First-principles data

formula	space group	system	method	remark	result
Ba2Sr2P2O	No. 139	p-type conduction	r²SCAN with spin–orbit coupling	The undoped crystal's own electrons and holes change the coefficient by 10 μV/K or more up to 10¹⁸ per cm³ at 900 K, and the second set's often at heavier doping and lower temperature too. Those values hang on the gap, and on giving electrons and holes the same relaxation time. r2SCAN usually makes a gap too narrow. HSE06 gives these bands a gap of 1.19 eV	highest power factor normalised by the relaxation time at 300 K with a Seebeck coefficient of magnitude no less than 100 microvolts per K 7.1 ×10¹⁰ W/(m K² s)
beta-Ca3N2	-	p-type conduction	HSE06 with spin–orbit coupling	-	peak thermoelectric power factor per relaxation time at 300 K 34 ×10¹⁰ W/(m K² s); peak thermoelectric power factor per relaxation time at 600 K 49 ×10¹⁰ W/(m K² s); peak thermoelectric power factor per relaxation time at 900 K 51 ×10¹⁰ W/(m K² s)